MS0 gives the (11-20) face of NaLi2LaP2 (space group P-3m1, No. 164) (film thickness 10.7 Å) (remark: doubtful: it includes the strain energy of another functional's geometry) an E_surf of 0.92 J m⁻².
r²SCAN+SOC gives the (100) surface of TiTa8 (space group I4/mmm) (9.8 Å film) (remark: doubtful: it includes the strain energy of another functional's geometry) an E_surf of 2.69 J m⁻².
HSE06 gives the (10-11) face of Zr2N2Se (space group P63/mmc, No. 194) (film thickness 9.2 Å) an E_surf of 1.69 J m⁻².
r²SCAN+D3(BJ)-ATM+SOC predicts that the (100) surface of In4PAs3 (space group Pmn21) (6.4 Å film) (remark: doubtful: it includes the strain energy of another functional's geometry) has an E_surf of 0.76 J m⁻².
PBEsol gives the (110) face of Sc5Bi4Te (space group I4/m, No. 87) (film thickness 13.2 Å) an E_surf of 0.85 J m⁻².
mBEEF gives the (100) face of Y2RhNiAl (space group Imm2, No. 44) (film thickness 6.2 Å) (remark: doubtful: it includes the strain energy of another functional's geometry) an E_surf of 1.38 J m⁻².
PET-OMat-S (machine-learned potential) gives the (10-10) face of Ta5Mo (space group P-3m1, No. 164) (film thickness 8.0 Å) an E_surf of 2.65 J m⁻².
mBEEF gives the (110) surface of MgZrPd2 (space group P4/mmm) (9.1 Å film) (remark: doubtful: it includes the strain energy of another functional's geometry) an E_surf of 1.21 J m⁻².
PET-OMAD-S (machine-learned potential) predicts that the (11-20) face of CsYCdBr6 (space group P312, No. 149) (film thickness 10.7 Å) has an E_surf of 0.16 J m⁻².
r²SCAN gives the (110) face of Ba3O2 (space group I41md, No. 109) (film thickness 8.2 Å) an E_surf of 0.27 J m⁻².
PBEsol+D3(BJ) gives the (010) face of Cs2AgCl7 (space group I4/mmm, No. 139) (film thickness 11.3 Å) (remark: doubtful: it includes the strain energy of another functional's geometry) an E_surf of 0.23 J m⁻².
MS-PBEl gives the (010) surface of ScTiN (space group Pnma) (9.4 Å film) (remark: doubtful: it includes the strain energy of another functional's geometry) an E_surf of 2.00 J m⁻².
HSEsol+SOC predicts that the (11-20) face of SrNiH6 (space group R-3m, No. 166) (film thickness 9.3 Å) (remark: doubtful: it includes the strain energy of another functional's geometry) has an E_surf of 0.62 J m⁻².
r²SCAN gives the (110) face of Mn5FeCo4 (space group P4/mmm, No. 123) (film thickness 7.9 Å) an E_surf of 2.38 J m⁻².
PET-MAD-S 1.6 (machine-learned potential) predicts that the (11-20) face of YPd2ZnGa2 (space group P-3m1, No. 164) (film thickness 8.5 Å) has an E_surf of 1.38 J m⁻².
r²SCAN predicts that the (110) face of MgSc2Zn (space group P4mm, No. 99) (film thickness 11.1 Å) has an E_surf of 1.11 J m⁻².
PBEsol gives the (010) face of KZrSe2F (space group P21/m, No. 11) (film thickness 7.7 Å) an E_surf of 0.45 J m⁻².
PBEsol predicts that the (110) face of Ti2TaBi (space group P4/mmm, No. 123) (film thickness 12.3 Å) has an E_surf of 1.40 J m⁻².
r²SCAN predicts that the (100) face of Pd2Ge (space group I4/mmm, No. 139) (film thickness 13.9 Å) has an E_surf of 1.17 J m⁻².
r²SCAN predicts that the (010) face of In2MnZr2Se6 (space group C2/m, No. 12) (film thickness 11.3 Å) has an E_surf of 0.64 J m⁻².
rMS-RPBEl predicts that the (010) face of Ba2SrWO6 (space group C2/m, No. 12) (film thickness 12.0 Å) (remark: doubtful: it includes the strain energy of another functional's geometry) has an E_surf of 0.68 J m⁻².
LDA gives the (10-10) face of Hf2ZnC (space group P63/mmc, No. 194) (film thickness 11.2 Å) (remark: doubtful: it includes the strain energy of another functional's geometry) an E_surf of 2.46 J m⁻².
WC predicts that the (101) face of MoRh3Zn2 (space group P4/mmm, No. 123) (film thickness 8.2 Å) (remark: doubtful: it includes the strain energy of another functional's geometry) has an E_surf of 2.50 J m⁻².
PET-OMat-S+D3(BJ) (machine-learned potential) predicts that the (100) face of BeZn3Se4 (space group I-42m, No. 121) (film thickness 5.5 Å) has an E_surf of 1.23 J m⁻².
SG4 predicts that the (010) face of Ba2PtAuAl4 (space group Amm2, No. 38) (film thickness 10.7 Å) (remark: doubtful: it includes the strain energy of another functional's geometry) has an E_surf of 1.16 J m⁻².
PBEsol gives the (110) face of RuPt5Pd4 (space group P4/mmm, No. 123) (film thickness 3.9 Å) an E_surf of 2.26 J m⁻².
r²SCAN gives the (110) face of MoCo8 (space group I4/mmm, No. 139) (film thickness 15.8 Å) (remark: doubtful) an E_surf of 2.37 J m⁻².
LDA gives the (100) face of Zn2InAl2 (space group I4/mmm, No. 139) (film thickness 4.0 Å) (remark: doubtful: it includes the strain energy of another functional's geometry) an E_surf of 1.01 J m⁻².
PBEsol gives the (001) face of Nb3Al2C (space group P4132, No. 213) (film thickness 7.1 Å) an E_surf of 2.85 J m⁻².
PBEsol predicts that the (100) face of SrAu2ZnGa (space group I-4m2, No. 119) (film thickness 12.9 Å) has an E_surf of 0.94 J m⁻².
HSE06 gives the (100) face of Ba2ZnBi2 (space group Cmc21, No. 36) (film thickness 4.9 Å) (remark: doubtful: it includes the strain energy of another functional's geometry) an E_surf of 0.48 J m⁻².
r²SCAN+rVV10 predicts that the (100) surface of Cd5S4Se (space group I-4) (4.6 Å film) has an E_surf of 0.77 J m⁻².